Computed values

| Crystal | Symmetry | Method | Formation energy from the elements [eV per atom] |
|---|---|---|---|
| trigonal Al₂Os₂FeHf | P3̄m1, #164 | r²SCAN | -0.44 |